First-principles data

[ωB97M-V//ωB97X-D3(BJ)] gaseous CrCpF, name: (cyclopentadienyl)fluorochromium: contribution of chromium 3d atomic orbitals to the molecular orbital holding the excess electron in the relaxed anion = 52 %, contribution of chromium 4s atomic orbitals to the molecular orbital holding the excess electron in the relaxed anion = 34 %, contribution of carbon 2p atomic orbitals to the molecular orbital holding the excess electron in the relaxed anion = 9 %, excess-electron orbital RMS radius (optimised anion) = 1.7 Å
[HSE06 hybrid DFT] hafnon (HfSiO4), Sn substituting for Hf, charge -1, spin 1/2, about D2d symmetry, nucleus: Si with 4 O at 1.61 to 1.63 Å, 3.65 Å from the atom with the most spin, mean of 4 alike (remark: this charge is never the stable one): Voronoi atomic spin population ρ = 0.005 electrons, spin-up minus spin-down s occupation in the atom's PAW sphere = 0.002 electrons, p-orbital spin population in the atom's PAW sphere = 0.003 electrons, integrated d spin density inside the atomic PAW sphere = 0.001 electrons
[r2SCAN+rVV10 with HSE06 band edges] ordered AlSb0.5As0.5 (space group P-4m2), B substituting for As, an ordered alloy (remark: a further charge may be stable): upper limit of the stable charge-state range = 0.00 e, lowest stable charge state q = -2 e
[r2SCAN ΔSCF on r2SCAN+rVV10 geometries] adsorbate-free Pt (111) facet, surface Pt atom (bonded to 9 Pt, and to C and Co of the adsorbate; 0.2 Å above the adsorbate-free surface's top heavy atom) beside the adsorbed product of the step Co(C5H5)(CO)* → Co(C5H5)* + CO* (earlier: CoCp(CO)2 dissociates at its bond to CO), coverage 0.94 per nm² (remark: its lab check passed, but had no case like this; the program warned about the relaxation's electronic state; the product may have lower forms): BE(Pt 4f7/2) relative to the Fermi edge with single-line experimental calibration = 71.41 eV, Pt 4f7/2 BE shift from the substrate signal = 0.35 eV, Pt 4f7/2 core-level shift excluding final-state screening, relative to the same line of the substrate = -0.02 eV, Pt 4f7/2 final-state shift vs. the substrate line = 0.37 eV
[DD-PBE0 on HSE06 geometries] monoclinic ZrO2 (space group P21/c), Hf on Zr's site next to interstitial O, charge +1, spin 1/2, about C1 symmetry, nucleus: Zr with 7 O at 2.07 to 2.27 Å, 3.23 Å from the atom with the most spin (remark: this charge is never the stable one): quadrupolar coupling constant of ⁹¹Zr = -14.7 MHz, Voronoi atomic spin population ρ = -0.002 electrons
[HISS] quartz (SiO2) (space group P3221), Zr substituting for Si adjacent to Ga substituting for Si, net spin 2 μB at charge +1 and 1 μB at charge 0, in a metastable form at charge 0 (remark: it has rearranged away from the named sites; the same atoms are lower as another defect; this method missed its lab check): trap level Et − Ev (0/+) = 1.12 eV, trap depth Ec − Et (0/+) = 7.85 eV
[HISS] substitutional B at the Ge dangling-bond position (2 Ge + 1 O back bonds) near GeO2/Ge(001), 0.8 Å into the Ge from interface 1 (remark: one site in one model; not checked against measurements): passivation reaction energy (negative if exothermic) exchanging atoms with α-rhombohedral B and Ge (Fermi level at mid-gap of Ge) = -0.81 eV
[ωB97X-D3(BJ)] gas-phase protolysis of SiI2(CH3)(N(CH3)2) by HI to SiI3N(CH3)2 + CH4: length of the newly formed Si–I bond in the first product = 2.41 Å, Mayer bond order of the new Si-I bond in the first product = 1.18, first product's Hirshfeld charge on silicon = 0.25 e, interatomic distance R(H-C) of the newly created bond in the second product = 1.10 Å, H-C Mayer BO (bond formed, product 2) = 1.00